With DFT (LDA), we obtain for the (001) intermetallic Ni8InSn2 surface (Immm) (5.5 Å thick layer) a D(E) averaged from about 0.2 eV below to about 0.2 eV above E_F of 1.123 states/eV per atom.
With DFT-HSE06, we obtain for the (001) intermetallic La2NiAgZn surface (P21/m) (20.7 Å thick layer) a D(E) averaged from about 0.2 eV below to about 0.2 eV above E_F of 0.598 states/eV per atom.
Calculations on the (001) intermetallic LaPd2Au surface (Pmma) (13.7 Å thick layer) with DFT-r2SCAN yield a D(E) averaged from about 0.2 eV below to about 0.2 eV above E_F of 0.380 states/eV per atom.
Calculations on a (001) slab of cobalt monogermanide (CoGe) (Pnma) (6.0 Å thick layer) with DFT-PBEsol yield a D(E) averaged from about 0.2 eV below to about 0.2 eV above E_F of 0.747 states/eV per atom.
With DFT-PBEsol, we obtain for the (001) intermetallic AuAg2Sn4 surface (C2/m) (5.5 Å thick layer) (remark: doubtful) a D(E) averaged from about 0.2 eV below to about 0.2 eV above E_F of 0.420 states/eV per atom.
With DFT (LDA), we obtain for a (10-10) slab of lithium iridium fluoride LiIrF6 (R-3) (4.5 Å thick layer) a D(E) averaged from about 0.2 eV below to about 0.2 eV above E_F of 0.826 states/eV per atom, a spin polarisation of the electronic states near the Fermi level of -99.94 % and a maximum atom-resolved spin moment of 1.242 Bohr magnetons.
With DFT-r2SCAN, we obtain for the (110) intermetallic Pd2AgSn surface (Fm-3m) (9.0 Å thick layer) a D(E) averaged from about 0.2 eV below to about 0.2 eV above E_F of 0.412 states/eV per atom.
With DFT-HSE06, we obtain for a (010) film of SrAu2AgGe (about 9 Å thick ({100} on the underlying tetragonal axes), with Sn for the outermost Ge) a D(E) averaged from about 0.2 eV below to about 0.2 eV above E_F of 0.398 states/eV per atom.
Calculations on the (100) surface of ZrTe2 (C2/m) (9.5 Å film) with optB88-vdW yield a D(E) averaged from about 0.2 eV below to about 0.2 eV above E_F of 0.427 states/eV per atom.
Calculations on intermetallic Pt3Au2Cu4 (C2/m) with BEEF-vdW yield a D(E) averaged from about 0.2 eV below to about 0.2 eV above E_F of 0.380 states/eV per atom.
Calculations on a (110) slab of iridium rhodium zinc silicide IrRhZnSi (F-43m) (8.4 Å thick layer) with DFT-PBEsol yield a D(E) averaged from about 0.2 eV below to about 0.2 eV above E_F of 0.461 states/eV per atom.
With DFT-HSE06, we obtain for the (100) surface of RhAg8 (I4/mmm) (8.5 Å film) (remark: doubtful) a D(E) averaged from about 0.2 eV below to about 0.2 eV above E_F of 0.222 states/eV per atom.